First-principles data

Sc2CoNiAl4 (Amm2); r²SCAN; Vzz at the Co nucleus -1.52 ×10²¹ V/m²; asymmetry parameter of the electric field gradient at Co 0.54; modulus of the cobalt nuclear quadrupole coupling e²Qq/h 15.4 MHz; highest Co NQR frequency 3.20 MHz; Vzz at the Ni nucleus 1.68 ×10²¹ V/m²; asymmetry parameter of the electric field gradient at Ni 0.89
pyrite-type manganese diselenide (Pa-3); r²SCAN; ⟨μ_spin(Mn)⟩ including induced moments 4.85 μ_B
NaErP2S6 (P-1); HSE (remark: 4f levels left out); theoretical minimum direct energy gap 3.61 eV
Mo5B3 (I4/mcm); r²SCAN; average Bader volume of Mo 13.2 Å^3; average Bader volume of B 9.4 Å^3
SrMgGe (P-62m); r²SCAN; density of states at the Fermi level 0.015 per eV per atom
La3Ge6N11 (P4bm); r²SCAN shifted to the HSE06 gap; ordinary index no at 589 nm (E ⊥ c) 2.36; index of refraction for c-polarized light (589 nm) 2.31
MgPdAs (P4/nmm); r²SCAN; average Bader volume of Mg 6.3 Å^3; average Bader volume of Pd 18.9 Å^3; average Bader volume of As 27.8 Å^3
Ti2GaSi (Amm2); r²SCAN; Ti 3d orbital occupancy per atom 3.0; normalized first moment of the occupied Ti 3d projected density of states about EF -1.60 eV; Ga 4s orbital occupancy per atom 1.1; normalized first moment of the occupied Ga 4s projected density of states about EF -7.06 eV; Ga 4p orbital occupancy per atom 2.5; normalized first moment of the occupied Ga 4p projected density of states about EF -3.17 eV
CsNaN4 (I41/amd); r²SCAN; luminous transmittance of a 10 nm thick film 99 %; width of the hyperbolic frequency range 0.55 eV; ⟨ε2^inter⟩ (800–2500 nm) 7.3
C19H17Cl2PPd (P-1); r²SCAN+rVV10 shifted to the HSE06 gap; refractive index (589 nm, nearly ⊥ bc plane) 1.80; index of refraction at 589 nm for light polarized 9° from the c-axis 1.93; 589 nm refractive index along an indicatrix axis inclined at 10° to b 1.96
V2MnRh (P4/mmm); r²SCAN; width of the hyperbolic frequency range 0.00 eV; ⟨ε2^inter⟩ (800–2500 nm) 42
strontium tantalum oxynitride (SrTaO2N) (Cc); r²SCAN shifted to the HSE06 gap; refractive index at 589 nm normal to the bc plane 2.28; refractive index nb at 589 nm 2.55; index of refraction for c-polarized light (589 nm) 2.79
Mg2Au2Sn (P4/mbm); r²SCAN; DOS at EF with SOC 0.28 per eV per atom
Sr2Cu3AuSb4 (P-4m2); r²SCAN; density of states at the Fermi level 0.32 per eV per atom
TbFeSi (P4/nmm); r²SCAN; elastic tensor component C11 156 GPa; elastic tensor component C12 50.5 GPa; elastic tensor component C13 74.3 GPa; elastic tensor component C33 128 GPa; elastic tensor component C44 47.4 GPa; elastic tensor component C66 82.4 GPa
Nd4Ni7In8 (Cmmm); r²SCAN; Nd 5d orbital occupancy per atom 2.3; normalized first moment of the occupied Nd 5d projected density of states about EF -2.31 eV; Ni 3d orbital occupancy per atom 8.9; normalized first moment of the occupied Ni 3d projected density of states about EF -1.74 eV; In 5s orbital occupancy per atom 1.1; normalized first moment of the occupied In 5s projected density of states about EF -5.96 eV